With rev-vdW-DF2, we obtain for Ta(NH₂)(HF)F₂(ads) on nitrogen-terminated ε-TaN(101̄1) (remark: some starts fell apart, so it may be short-lived) a net Bader charge on the adsorbate of -0.02 e, a work function change on adsorption (one adsorbate per 1.12 nm²) of 0.37 eV and a highest harmonic wavenumber of the adsorbate of 3379 cm-1.
With LAK + Landauer transport, we obtain for C at the asymmetric 52.2° grain boundary (3 4̄ 0)/(2 1̄1 10) (Σ75) in fcc Ir (lowest-lying configuration found, 5.41 solute atoms nm⁻²) (remark: the same calculation in r2SCAN missed its lab check on pure metals' clean boundaries; the solute changed the boundary's structure) a specific resistance added to the clean boundary's of 0.125 fΩ m², a specific resistance of 0.741 fΩ m², a mean electron reflection probability (incident from the (3 -4 0) grain) of 59.9 %, a mean electron reflection probability (incident from the (2 -11 10) grain) of 59.3 % and a Landauer conductance per area of 0.8041 ×10¹⁵ S/m².
With hybrid DFT (HSE06), we obtain for gallium incorporated on the tungsten sublattice (GaW) in 2H-tungsten(IV) selenide (P6₃/mmc) (remark: not checked against measurements) a highest stable charge of 0.00 e and a lowest stable charge of -2 e.
Calculations on the reaction O-H* + Ru(tmm)(CO)3 → O-Ru(CO)3(tmm·H)* (Ru(tmm)(CO)3 = tricarbonyl(trimethylenemethane)ruthenium) at a full inhibitor layer of aniline (bound by aniline → C6H6N* + H*; 1.4 per nm²), less one molecule per cell, on dried a-SiO₂ with strained, exposed Si sites and 1.4 free OH/nm² (10 Pa gas pressure, 1.45 nm² cell) with transition-state theory on r2SCAN+rVV10 (remark: not checked against measurements; one patch of a glass that a learned potential made; the slab has a lower form; with estimated vibrations) yield a Arrhenius activation energy of the reaction from the adsorbed state (250 °C) of 1.02 eV, a log10 of the prefactor of the reaction from the adsorbed state in s⁻¹ (250 °C) of 12.5, a log10 of the rate constant of the reaction from the adsorbed state in s⁻¹ (250 °C) of 2.7, a log10 of the reverse rate constant in s⁻¹ (250 °C) of 0.5 and a log10 of the forward rate per site in s⁻¹, ignoring the reverse reaction (250 °C) of -5.3.